Ag2 Al1 Sc1 Se4 (space group Pmn2₁) / r²SCAN+rVV10 / square root of the a-axis mean-square displacement of Al at 298 K: 0.134 Å / root mean square displacement (RMSD) of Al along the crystallographic b axis at 298 K: 0.135 Å / root-mean-square displacement of aluminum along the c axis at 298 K: 0.135 Å / square root of the a-axis mean-square displacement of Se at 298 K: 0.158 Å / root mean square displacement (RMSD) of Se along the crystallographic b axis at 298 K: 0.146 Å / root-mean-square displacement of selenium along the c axis at 298 K: 0.147 Å
Cu2HgSiSe2S2 (space group Fmm2) / r²SCAN / square root of the a-axis mean-square displacement of S at 298 K: 0.099 Å / root mean square displacement (RMSD) of S along the crystallographic b axis at 298 K: 0.101 Å / root-mean-square displacement of sulfur along the c axis at 298 K: 0.104 Å
Co1 Ir1 Ni2 (space group P2/m) / r²SCAN + SOC / Co orbital moment for magnetization along [1 0 0.97]: 0.083 μB / Ir orbital moment for magnetization along [1 0 0.97]: 0.058 μB / Co orbital moment for magnetization along [−0.95 0 1]: 0.091 μB / Ir orbital moment for magnetization along [−0.95 0 1]: 0.066 μB
Ni3Mn2V(PO4)6 (space group P1) / r²SCAN+U / net magnetization: 0.36 μB per atom